compound; space group; system; functional; remark; work function [eV]
V3ZrC4(11-20) slab; R-3m; 4.5 Å film; r²SCAN+SOC; -; 4.0
SnAg5Sc6; -; slab cut parallel to the (001) plane, about 7 Å thick ({110} on the underlying cubic axes), with Cd for the outermost Ag; HSE06; -; 4.1
AgHfSc(001) slab; Pnma; 18.1 Å film; rMS-RPBEl; -; 3.6
Ru2W(001) slab; I4_1/amd; 11.7 Å film; WC; -; 4.6
MoTa5(10-10) slab; P-3m1; 8.0 Å film; r²SCAN+SOC; -; 3.9
ZnAu8Hf2(001) slab; Immm; 12.7 Å film; HSE06; -; 4.2
GaInAsSb(110) slab; P4mm; 8.1 Å film; r2SCAN; -; 4.2
RhPt5; Cmmm; (100) surface, 7.8 Å film; HSE06; -; 5.6
mercury selenide(001) slab; Pmmn; 19.2 Å film; PBEsol+D3; -; 4.5
GaInZn; -; slab cut parallel to the (001) plane, about 12 Å thick (on the ordered crystal's own axes), with Al for the outermost Ga; HSE03; doubtful; 3.8
Nb3Ti2N5(001) slab; C2/m; 19.4 Å film; r2SCAN; -; 3.2
KAg2; P63/mmc; (10-10) surface, 14.9 Å film; vdW-DF3-opt2; -; 2.6
Fe3Co2Pt4; C2/m; (100) surface, 7.9 Å film; BEEF-vdW; -; 4.7
SrPtGa3; Cmcm; (100) surface, 12.6 Å film; r²SCAN+SOC; -; 3.9
AuPd2Hf2; -; slab cut parallel to the (001) plane, about 10 Å thick (on the ordered crystal's own axes), with Ni for the outermost Au; PBEsol; -; 4.2
U2N2Te; I4/mmm; (101) surface, 11.0 Å film; PBEsol+SOC; -; 2.3
ScHfP2; R-3m; (10-10) surface, 4.2 Å film; PBEsol; -; 4.0
Ba6NO3F2(010) slab; C2/m; 17.6 Å film; r2SCAN; -; 2.4
Al2PtCa(11-20) slab; R3m; 10.8 Å film; r²SCAN+SOC; -; 3.9
Hf3Sc2N4(10-10) slab; P-3m1; 5.5 Å film; HSE06; -; 3.8
Ni5Ge; -; (100) film, about 11 Å thick; HSE06; doubtful; 3.8
Ag2ClF2(001) slab; Fddd; 9.5 Å film; r2SCAN; -; 6.5
Sn2Sc6O; -; slab cut parallel to the (0001) plane, about 10 Å thick (on the ordered crystal's own axes), with Al for the outermost Sc; r2SCAN; -; 4.0
YCa4Se5(100) slab; I4/mmm; 8.2 Å film; PBEsol; -; 2.7